{"compound": "ordered CuTe₀.₅S₁.₅", "space_group": "Cm, monoclinic", "system": "compare: mixture", "method": "RPBE against the same mixture", "RPBE reaction energy for formation from the competing phases [meV atom⁻¹]": -22}
{"compound": "Na₂Si₃O₇", "space_group": "C2/c, monoclinic", "system": "compare: mixture", "method": "RPBE against the same mixture", "RPBE reaction energy for formation from the competing phases [meV atom⁻¹]": 131}
{"compound": "KNi₂S₃", "space_group": "R3̄m, rhombohedral", "system": "compare: mixture", "method": "RPBE against the same mixture", "RPBE reaction energy for formation from the competing phases [meV atom⁻¹]": -16}
{"compound": "ThSnOS₂", "space_group": "P4/nmm, tetragonal", "system": "compare: mixture", "method": "RPBE against the same mixture", "RPBE reaction energy for formation from the competing phases [meV atom⁻¹]": 34}
{"compound": "Y3Pd4Si4", "space_group": "Immm", "system": "compare: mixture", "method": "RPBE against the same mixture", "RPBE reaction energy for formation from the competing phases [meV atom⁻¹]": 30}
{"compound": "TiTa₈Te", "space_group": "P4/nmm, tetragonal", "system": "compare: mixture", "method": "RPBE against the same mixture", "RPBE reaction energy for formation from the competing phases [meV atom⁻¹]": 24}
{"compound": "γ-MoC", "space_group": "P-6m2", "system": "compare: mixture", "method": "RPBE against the same mixture", "RPBE reaction energy for formation from the competing phases [meV atom⁻¹]": 4}
{"compound": "Cs₃MoO₃", "space_group": "R3̄, rhombohedral", "system": "compare: mixture", "method": "RPBE against the same mixture", "RPBE reaction energy for formation from the competing phases [meV atom⁻¹]": 169}
{"compound": "ordered Mg₀.₇₅Cd₀.₂₅S", "space_group": "Pmn2₁, orthorhombic", "system": "compare: mixture", "method": "RPBE against the same mixture", "RPBE reaction energy for formation from the competing phases [meV atom⁻¹]": -22}
{"compound": "LaCo₃Ni₂", "space_group": "P6/mmm, hexagonal", "system": "compare: mixture", "method": "RPBE against the same mixture", "RPBE reaction energy for formation from the competing phases [meV atom⁻¹]": 58}
{"compound": "K₂Si₄S₉", "space_group": "P1, triclinic", "system": "compare: mixture", "method": "RPBE against the same mixture", "RPBE reaction energy for formation from the competing phases [meV atom⁻¹]": 116}
{"compound": "CaPb₃Se₄", "space_group": "Pm3̄m, cubic", "system": "compare: mixture", "method": "RPBE against the same mixture", "RPBE reaction energy for formation from the competing phases [meV atom⁻¹]": 8}
{"compound": "PaB12", "space_group": "Fm-3m", "system": "compare: mixture", "method": "RPBE against the same mixture", "RPBE reaction energy for formation from the competing phases [meV atom⁻¹]": -60}
{"compound": "SrCuAs", "space_group": "P6₃/mmc, hexagonal", "system": "compare: mixture", "method": "RPBE against the same mixture", "RPBE reaction energy for formation from the competing phases [meV atom⁻¹]": -83}
{"compound": "sudburyite (PdSb)", "space_group": "P63/mmc", "system": "compare: mixture", "method": "RPBE against the same mixture", "RPBE reaction energy for formation from the competing phases [meV atom⁻¹]": -32}
{"compound": "Zn₂BeCrN₄", "space_group": "I4̄, tetragonal", "system": "compare: mixture", "method": "RPBE against the same mixture", "RPBE reaction energy for formation from the competing phases [meV atom⁻¹]": 44}
{"compound": "FrLiMgI₄", "space_group": "I222, orthorhombic", "system": "compare: mixture", "method": "RPBE against the same mixture", "RPBE reaction energy for formation from the competing phases [meV atom⁻¹]": -36}
{"compound": "LiOsWO₆", "space_group": "P321, trigonal", "system": "compare: mixture", "method": "RPBE against the same mixture", "RPBE reaction energy for formation from the competing phases [meV atom⁻¹]": 94}
{"compound": "Rb₃Sc₂CrO₆", "space_group": "C2/m, monoclinic", "system": "compare: mixture", "method": "RPBE against the same mixture", "RPBE reaction energy for formation from the competing phases [meV atom⁻¹]": 134}
{"compound": "VTcB₂", "space_group": "I4₁md, tetragonal", "system": "compare: mixture", "method": "RPBE against the same mixture", "RPBE reaction energy for formation from the competing phases [meV atom⁻¹]": -10}
{"compound": "La2SbAs", "space_group": "R-3m", "system": "compare: mixture", "method": "RPBE against the same mixture", "RPBE reaction energy for formation from the competing phases [meV atom⁻¹]": 14}
{"compound": "ReO3-type CaZrF₆", "system": "compare: mixture", "method": "RPBE against the same mixture", "RPBE reaction energy for formation from the competing phases [meV atom⁻¹]": -126}
{"compound": "Li₂CdCl₄", "space_group": "P2₁/m, monoclinic", "system": "compare: mixture", "method": "RPBE against the same mixture", "RPBE reaction energy for formation from the competing phases [meV atom⁻¹]": 13}
{"compound": "Rh2CuSi", "space_group": "Fm-3m", "system": "compare: mixture", "method": "RPBE against the same mixture", "RPBE reaction energy for formation from the competing phases [meV atom⁻¹]": 15}